Calculated properties

| crystal | symmetry | case | theory | remark | result |
|---|---|---|---|---|---|
| Ge3CSi6 | Cm | - | GFN1-xTB (tight binding) | doubtful: the gap is so narrow that the bands may be crossed or inverted | theoretical band gap 0.14 eV |
| ordered In0.5Al0.5P0.5As0.5 | R3m | - | PBEsol | - | theoretical widest gap near the Fermi level 1.176 eV; theoretical gap between filled and empty levels 1.176 eV |
| ordered LiTa0.5Nb0.5O3 (11-20) | R-3 | 10.4 Å thick film | HSE06@PBE | doubtful: the cells may differ in a second way, such as a distortion that only some of them made, so their differences needn't come from the stated change | electron affinity 2.85 eV |
| HfTi3CN | Amm2 | Zr_Hf, 1-in-4 replacement | PBEsol | - | lattice constant a 3.120 Å; lattice constant b 6.982 Å; lattice constant c 7.302 Å; mean distance from the doped site to its 3 nearest neighbours 2.246 Å; change in volume per atom 0.354 % |